According to r2SCAN+rVV10, the 4H-SiC(000-1) surface with every top-layer C capped by one H, after 12.2 H per nm² are exchanged for I (0.98 nm² surface cell) (remark: a rebuilt layer, which a real surface needn't reach; from a provisional projection; on the hexagonally stacked one of this polytype's two terraces) has a mean ICOHP of the intact back bonds to C before the modification (surface Si bonded to 1 I of the added atoms) of -7.18 eV and a mean ICOHP of the intact back bonds to C after the modification (surface Si bonded to 1 I of the added atoms) of -7.64 eV. At the r2SCAN+rVV10 level, diamond(111), with one H on each top C atom, after adsorbing 1.1 HCl per nm² (0.88 nm² surface cell) (remark: a rebuilt layer, which a real surface needn't reach; from a provisional projection) shows a mean ICOHP of the intact back bonds to C before the modification (surface C bonded to 1 Cl of the added atoms) of -10.78 eV and a mean ICOHP of the intact back bonds to C after the modification (surface C bonded to 1 Cl of the added atoms) of -11.09 eV.